First-principles data

Calculations on ordered HfSi$_{0.5}$Ge$_{0.5}$O$_{4}$ in #119 with OFR2 yield a hole conductivity effective mass (directional harmonic mean) of 2.717 mₑ and an enthalpy of mixing ΔH$_{mix}$ from the I41/amd end members HfSiO$_{4}$ and HfGeO$_{4}$ of 6.407 meV atom⁻¹. Calculations on MgAsTe2Br in C2/m with GAM (remark: doubtful: the gap is so narrow that the bands may be inverted) yield a hole conductivity effective mass (directional harmonic mean) of 0.508 mₑ.